First-principles data

Formula  Symmetry  Theory  Calculated VBM–CBM gap [eV]
BaPbAu4S4  C2  DD-r2SCANH with spin-orbit coupling  2.15